DFT results

* Ba5Ca in Amm2, no. 38, point defect Ba_Ca^0, calculated in a cell of 36 atoms: r²SCAN average DOS within approximately ±0.4 eV of the Fermi level 1.638 states/eV per atom
* IrB3 in P-6m2: HSE (remark: doubtful: it includes the strain energy of another functional's geometry) enthalpy of formation -0.02 eV per atom
* V2W5C2N5 in P3m1, no. 156, point defect Ti_W (site 3 of 5), 20% Ti substitution: r²SCAN lattice constant a 2.857 Å, length of lattice vector c 19.39 Å, average nearest-neighbor distance at the 6-coordinate dopant site 2.182 Å, relative change in mean atomic volume -0.288 %
* ZrTiSn2S8 in P2/m, no. 10, point defect Te_S (next to 2 Sn and 1 Zr), 1 of 16 replaced: r2SCAN+D3(BJ) average DOS within approximately ±0.4 eV of the Fermi level 0.172 states/eV per atom
* Au6Ag5Ge(001) slab in Immm, no. 71, 6.1 Å thick layer: GGA-PBEsol work function Φ 4.84 eV
* La6YS8 in I4/mmm, no. 139, point defect Y_i^0, pure-element reservoirs, 30-atom supercell: GGA-PBEsol formation enthalpy -1.68 eV
* B2 VRu, point defect Mo_Ru, 1 of 16 replaced: r²SCAN average DOS within approximately ±0.4 eV of the Fermi level 1.307 states/eV per atom
* In8PAs6Sb in Fmm2, no. 42, point defect Sb_As^0 (site 2 of 2), pure-element reservoirs, 32-atom supercell: r²SCAN formation enthalpy 0.47 eV
* RhPt3In(001) slab in Cmcm, no. 63, 5.9 Å thick layer: rev-vdW-DF2 work function Φ 5.36 eV
* CaB2C2(100) slab in I4/mcm, no. 140, 10.7 Å thick layer: GGA-PBEsol γ_surf 2.56 J/m²
* LiScIrSb in F-43m: BLYP calculated bandgap energy 0.67 eV
* Cu2SnCl6 in R-3, no. 148: r2SCAN+rVV10 enthalpy of formation -0.96 eV per atom
* Ga3Al2P5(010) slab in Imm2, no. 44, 9.6 Å thick layer: GGA-PBEsol ionization energy 5.57 eV
* SrIrZn2(10-10) slab in P63/mmc, no. 194, 7.4 Å thick layer: GGA-PBEsol (remark: doubtful) work function Φ 3.47 eV
* TiVMo2N4(11-20) slab in P3m1, no. 156, 5.6 Å thick layer: HSE work function Φ 3.80 eV
* GaAl4P2As3 in Imm2, no. 44, point defect V_P^0 (next to 4 Al), calculated in a cell of 30 atoms: GGA-PBEsol (remark: doubtful: the moment doesn't fit the electron count, so bands are partly filled on this k-mesh) net magnetic moment of the simulation cell (spin only) 0.547 μB, maximum spin magnetic moment on a single atom 0.029 μB
* BaSn2O3 in Pca21, no. 29, point defect N_O (site 2 of 3), 1 of 12 replaced: GGA-PBEsol substitutional energy 4.07 eV
* La2GeS5 in Pbam, (100) surface, 11.6 Å film: GGA-PBEsol calculated bandgap energy 0.00 eV
* ScOBr (scandium oxybromide) in Pmmn, no. 59, nanosheet, 2-layer-thick film: r2SCAN+D3(BJ) EA 3.86 eV
* Cr3Si-type V3Ni, point defect Mn_Ni, 1 of 8 replaced: r2SCAN+rVV10 substitutional energy 0.11 eV
* PbCu2O2 in I41/amd, no. 141: HSE enthalpy of formation -0.64 eV per atom
* NaTl2CrCl6(11-20) slab in P-3m1, no. 164, 13.8 Å thick layer: GGA-PBEsol ionization energy 6.03 eV
* TiRhCo2 in P4/mmm, no. 123, point defect Ir_Rh, 1 of 8 replaced: r²SCAN lattice constant a 3.638 Å, length of lattice vector c 3.663 Å, average nearest-neighbor distance at the 12-coordinate dopant site 2.579 Å, relative change in mean atomic volume 0.144 %
* As2S2O in C2, no. 5: LDA (remark: doubtful) hole effective mass mh* harmonically averaged over directions 1.662 m0
* Li3VO4 in P2/c: LAK hole effective mass mh* harmonically averaged over directions 1.516 m0
* HfTa2SnSe8 in P2/m, no. 10, point defect Ta_i^0, pure-element reservoirs, 36-atom supercell: rVV10 formation enthalpy 0.15 eV
* Nb5MoSn2 in P-4m2, no. 115, point defect V_Sn^0, pure-element reservoirs, 32-atom supercell: GGA-PBEsol formation enthalpy 4.85 eV
* W3MoS5Te3 in P3m1, no. 156, point defect Mo_W^0 (site 2 of 3), pure-element reservoirs, 36-atom supercell: rVV10 formation enthalpy -0.27 eV
* bcc vanadium, point defect Co_V, 3.12% Co substitution: r²SCAN average DOS within approximately ±0.4 eV of the Fermi level 1.476 states/eV per atom
* CsErS2(11-20) slab in R-3m, no. 166, 4.0 Å thick layer: GGA-PBEsol average nearest-neighbor distance ⟨dNN⟩ 2.798 Å, film thickness (nucleus to nucleus) 2.784 Å, closest atom–atom distance 2.566 Å
* TlIn4I5 in Immm: HSE enthalpy of formation -0.62 eV per atom
* GdPtP(11-20) slab in P-6m2, no. 187, 6.2 Å thick layer: HSE average DOS within approximately ±0.2 eV of the Fermi level 0.253 states/eV per atom, electron spin polarization in an energy window around EF 17.09 %, maximum spin magnetic moment on a single atom 7.103 μB